Within r²SCAN+rVV10, cubic NbO(110) on a tetragonal AgInS2(101) substrate is found to have a shortest nearest-neighbour distance across the interface of 2.38 Å and an interfacial dipole energy of -2.80 eV.